Within RPBE, B2 CoTi is found to have a density of states within about 0.2 eV of the Fermi energy of 0.827 states/eV per atom, an average Fermi velocity of 3.551 10⁵ m/s, a near-E$_F$ spin polarization of 50.84 % and a maximum atom-resolved spin moment of 0.963 μB.
Within r²SCAN, TaNb3N4 (space group P-6m2) is found to have a density of states within about 0.2 eV of the Fermi energy of 0.176 states/eV per atom.
Ru3Ni (space group Pmmm) was studied in PBEsol, where its density of states within about 0.2 eV of the Fermi energy equals 1.207 states/eV per atom and its average Fermi velocity equals 3.773 10⁵ m/s.
CsCl-type PdAl was studied in LDA, where its density of states within about 0.2 eV of the Fermi energy equals 0.310 states/eV per atom and its average Fermi velocity equals 10.00 10⁵ m/s.
Within PBE, rhombohedral ZrNiSi$_4$ (space group R-3m, no. 166) is found to have a density of states within about 0.2 eV of the Fermi energy of 0.267 states/eV per atom.
Within r²SCAN, monoclinic AlGa$_3$N$_3$As (space group Cm, no. 8) is found to have a density of states within about 0.2 eV of the Fermi energy of 0.027 states/eV per atom.
In2PSb (space group R3m) (on the lattice of In2AsSb) was studied in PBEsol, where its density of states within about 0.2 eV of the Fermi energy equals 0.061 states/eV per atom.
trigonal AgGaSeTe (space group P3m1, no. 156) was studied in PBE, where its density of states within about 0.2 eV of the Fermi energy equals 0.364 states/eV per atom and its average Fermi velocity equals 6.351 10⁵ m/s.